DFT results

formula & space group & case & functional & remark & result \\
\hline
Ca-doped SrTiO3 perovskite (4 Ca replacing Sr per 8 f.u.) & - & one special quasirandom structure, (001) film biaxially strained by +3%, Pm phase, pseudocubic a ≤ b & GGA-PBEsol & the same calculation in r2SCAN+rVV10 missed its lab check; the perovskite cell's tilts and polarity may come from its cation order; for one orientation of the dopants; the cell is polar, so this may be a frozen ferroelectric's response; r2SCAN+rVV10 missed a lab check of how strain shifts anatase's soft mode; omits the quantum motion that keeps real SrTiO3 non-polar & soft-mode frequency (E ∥ a) 156 1/cm; frequency of the b-polarised soft phonon 71 1/cm; soft-mode frequency along the c axis 106 1/cm; Δε_soft/ε_ion along a 0.14; soft-mode fraction of the ionic dielectric tensor component ε_ion,bb 0.30; soft-mode dielectric strength normalised to the sum over all polar phonons (E ∥ c) 0.12 \\
α-cristobalite SiO2(101) with 2.4 OSiMe3 and 2.4 OH per nm² & - & F atom (in F3Si; bonded to Si; one of 3 alike) of reacted SiF4 (split into CH3F3Si (with CH3 from the slab, with no bond to the surface) and F (on Si)), coverage 0.61 per nm² & r²SCAN ΔSCF on r²SCAN+rVV10 geometries & not checked against measurements; one of several forms of this termination; other products may be lower & F 1s BE shift (reference: F attached to Si in SiF4 vapor) -2.29 eV; initial-state contribution to the F 1s core-level shift relative to F bonded to Si in gas-phase SiF4 -1.19 eV; final-state term of ΔBE(F 1s) vs. gas-phase SiF4 (reference F bonded to Si) -1.10 eV \\
rutile GeO2 & - & Ge vacancy neighboring As replacing Ge, net charge -3 e & r²SCAN & - & Bader effective charge of an individual Ge atom at a distance of 4.4 Å from the defect center 2.57 e \\
amorphous-phase InGaZnO4 & - & Ga atom (bonded to 4 O; 3.93 Å from the defect) at an O vacancy holding one H (charge -1; as H on metal; the missing O was bonded to 2 Ga and 2 Zn; nearest metals Zn at 2.0 Å, Ga at 2.0 Å, Zn at 2.0 Å, Ga at 2.4 Å and Zn at 3.3 Å) & LAK on r²SCAN geometries & such values missed their lab check; a learned potential made the glass; metals trap two of the electrons, and in HSE06 such forms are almost never as stable as charge +1; the sign means little, as η is near 1 & quadrupole interaction constant C_Q of the ⁷¹Ga nucleus 13.8 MHz \\
bare monoclinic HfO2(001) & - & ordered monolayer of the amine C12H27N (R-NH2 → RNH2*, R = dodecyl), 3.79 molecules per nm², 1 per cell & rev-vdW-DF2 & this kind of calculation missed its lab check & film thickness from the topmost atom of the uncoated substrate to the topmost atom of the monolayer, ignoring hydrogen 11.1 Å \\
an adlayer of CH on Mo(111) & - & 1.2 nm² cell & RPBE//rev-vdW-DF2 & the surface itself rearranges; at best metastable in rev-vdW-DF2 & average formation energy per adsorbate at a coverage of 10.0 nm⁻², relative to gas-phase CH4 and H2 1.27 eV; average formation energy per adsorbate at a coverage of 10.8 nm⁻², relative to gas-phase CH4 and H2 1.38 eV; average formation energy per adsorbate at a coverage of 11.6 nm⁻², relative to gas-phase CH4 and H2 1.42 eV \\
Si3H8* dissociation to SiH3SiHSiH3* + H* over Si-terminated TiSi(210) (lattice constants b < c < a) & - & - & r²SCAN+rVV10//rev-vdW-DF2 & not checked against measurements; an adsorbate has partly split & surface reaction energy ΔE, each adsorbate in its own cell -0.15 eV \\
titanium-doped Hf0.5Zr0.5O2 in the polar Pca2_1 phase, Ti on 6.25% of cation sites & - & coherently strained (001) film, +2% biaxial, disorder represented by one Hf15Zr15Ti2O64 quasirandom cell, single ferroelectric domain, 1-axis long, 3-axis parallel to the fluorite-referenced polarization & GGA-PBEsol & not checked against measurements & elastic stiffness C11 211 GPa; elastic stiffness C22 347 GPa; elastic stiffness C33 339 GPa; elastic stiffness C23 105 GPa; elastic stiffness C13 61 GPa; elastic stiffness C12 60 GPa \\
Ir & Fm-3m & I trapped at a vacancy & RPBE on rescaled r²SCAN geometries & not checked against measurements; the small cell strains the interstitial, raising its energy & log10 of the vacancy concentration per host atom required to trap 50% of the I at 100 °C -122.2; log10 of the vacancy concentration per host atom required to trap 50% of the I at 400 °C -68.3; log10 of the vacancy concentration per host atom required to trap 50% of the I at 800 °C -43.3 \\
dissociative ionization of gaseous HfCl(NH2)3 into Hf(NH2)3 + Cl⁺ + 2 e⁻ by electron impact & - & - & CCSD(T)//ωB97X-D3(BJ) & not checked against measurements & thermodynamic threshold energy at 0 K 18.37 eV \\
HfO2 in the polar orthorhombic phase (space group Pca2_1, No. 29) with uncompensated V_O on 1.56% of O sites & - & Hf32O63 cell, film with (001) orientation at +2% equibiaxial strain & DFT-LDA & not checked against measurements & cell parameter a 5.285 Å; lattice constant b 5.076 Å; lattice constant c 4.922 Å \\
Si-rich hydrogenated amorphous silicon nitride (a-SiN:H, 13 at.% H, Si52N56H16 supercell) & - & reaction Si-N + HF → Si-F + H-N of one molecule with one Si-N bond, at one 1.79 Å bond picked for a low product, with the attacked Si bonded to 3 N and 1 Si, and the leaving N to 3 Si at angles of 111° and 128° to the bond & PBE0-D3(BJ) on r²SCAN+rVV10 geometries & the glass is a bond-switching model & theoretical Eg(Γ) before the molecule arrives 4.08 eV; theoretical Eg(Γ) of the cell in the reactant complex 4.08 eV; theoretical product-state energy gap of the cell at the Gamma point 3.97 eV \\
adsorbed PH3 on Si(111):H with every surface Si site bearing one H & - & associative (non-dissociative) adsorption at 0.87 nm⁻² & r²SCAN+rVV10 & - & energy cost of deforming the surface to its adsorbed geometry 0.00 eV; distortion energy of the adsorbate, E_dist,ads 0.00 eV; interaction energy of the strained adsorbate and surface in the distortion/interaction analysis -0.12 eV; non-local dispersion part of the adsorption energy -0.09 eV; ΔZPE of adsorption 0.03 eV; highest harmonic wavenumber of the adsorbate 2399 1/cm \\
hydroxylated bixbyite In2O3(111) slab with 3.4 OH_br per nm² plus 4.5 adsorbed HCl per nm² & - & simulation cell with a 1.78 nm² cross-section parallel to the surface & r²SCAN+rVV10 & a rebuilt layer, which a real surface needn't reach; from a provisional projection & mean ICOHP of the intact O–In back bonds before modification, for surface O bonded to 1 H of the added atoms -3.96 eV; mean ICOHP per intact O–In back bond in the modified surface, surface O carrying 1 added H -2.89 eV \\
amorphous MoO3 (a proxy for native Mo oxide) versus amorphous HfO2 at OH coverages of 4.1 and 6.7 nm⁻² respectively & - & initial uptake of MoO2Cl2 after the inhibitor 3-hexyne (100 Pa; a layer with a one-molecule gap in each cell wherever it stays), P_prec = 10 Pa & transition-state theory on r²SCAN+rVV10 (no better than guessing on published processes) & this method missed its lab check on sticking probabilities; first steps on ideal surfaces, not a film's selectivity; one patch of a glass that a learned potential made; this approach missed its lab check on selectivity; uptake on oxidised Mo is rough & decimal log of the ratio of uptake rates on oxidized Mo and on HfO2 at 250 °C -5.4; decimal log of the ratio of uptake rates on oxidized Mo and on HfO2 at 400 °C -5.2 \\
amorphous Al2O3/amorphous InGaZnO4 heterostructure & - & mean line of the regular Zn atoms inside the amorphous InGaZnO4 in a stack & HSE06 ΔSCF & one small model of the interface & Zn 2p3/2 peak position (binding energy, amorphous InGaZnO4 VBM at zero, calibrated to one experimental peak) 1019.09 eV \\
dissociation of adsorbed BI2 into adsorbed BI and I on Cu(111) & - & - & RPBE//rev-vdW-DF2 & not checked against measurements & surface reaction energy ΔE, each adsorbate in its own cell -0.72 eV \\
clean AlAs(110) & - & band of the skeletal bend at C bonded to As and three C (mixed with the rock of CH3 bonded to C; the 3rd highest in wavenumber of 3 such; 2 modes per cell) at the reacting site after the step AsH2C(CH3)3(g) → AsHC(CH3)3* + H* (at two bonded surface atoms (bare Al and bare As)), cell covering 1.4 square nanometres & GGA-PBEsol & not checked against measurements; the product may have lower forms; rough, from few k-points & sum of the two in-plane components of the infrared intensity per cell 4.8 km/mol \\
wurtzite CdS & - & Ge replacing Cd & HSE & a further charge may be stable & highest stable defect charge state 2 e; lowest stable defect charge state 0.00 e \\
lutetium copper silicide (LuCuSi) & P6_3/mmc & r2SCAN-relaxed structure & r²SCAN + Boltzmann transport with a constant mean free path & this method missed its lab check; the mean Hall coefficient's sign depends on the scattering that is assumed; the bands' parts of the mean Hall coefficient nearly cancel, so unequal scattering could change even its sign & ordinary low-field Hall coefficient RH for B ∥ a at 295 K (negative for electrons) -1.28 ×10⁻¹⁰ m³/C; low-field ordinary RH (295 K, H ∥ c) -5.13 ×10⁻¹⁰ m³/C; orientationally averaged weak-field ordinary Hall coefficient at 295 K -2.56 ×10⁻¹⁰ m³/C \\
a-Si3N4 surface bearing 4.3 NH2 groups and 4.3 NH groups per nm² & - & reaction RuO4 → RuO4* (in which the surface's Si-N bond parts) at a full inhibitor layer of CF3COOH (bound by CF3COOH + NH2* → C2O2F3* + NH3; 3.4 per nm²), less one molecule per cell,, cell footprint 1.16 nm² & rev-vdW-DF2//r²SCAN+rVV10 & not checked against measurements; a lower path may exist; a structure isn't fully relaxed; from a constrained structure, not a true saddle; its edge-sharing tetrahedra may be unusually reactive; one patch of a glass that a learned potential made; the slab has a lower form & ΔE‡ relative to the separated reactants 4.17 eV; ΔE‡ (from the adsorbed state) 4.63 eV; shift of the transition-state energy by the inhibitor, inhibited less uninhibited surface, each at its best site 3.84 eV \\
4H-SiC & - & Si vacancy neighboring F replacing C, 4H polytype, charge +2, spin 3/2, on the hexagonal site of Si and the quasi-cubic site of C, about Cs symmetry, nucleus: C with 3 Si at 1.84 to 1.85 Å, with the most spin, mean of 3 alike & r²SCAN on HSE06 geometries & a state with opposed spins is lower; not HSE06's ground state & site spin magnetisation (Voronoi-cell integration) 0.762 electrons \\
rock salt AlN with Mg on 25% of the cation sites and Zr on 25% of the cation sites & - & stress-free, one quasi-random Al24Mg12Zr12N48 cell & r²SCAN+rVV10 & not checked against measurements & cell parameter a 4.292 Å \\
O + Ne system (two neutral atoms in free space) & - & lowest-energy electronic solution found, head-on encounter, energy as ECM & scalar-relativistic CCSD(T) & not checked against measurements & turning-point distance for a collision energy of 1 eV 1.777 Å; turning-point distance for a collision energy of 3 eV 1.526 Å; turning-point distance for a collision energy of 10 eV 1.085 Å; turning-point distance for a collision energy of 30 eV 0.845 Å; turning-point distance for a collision energy of 100 eV 0.629 Å; turning-point distance for a collision energy of 300 eV 0.4514 Å \\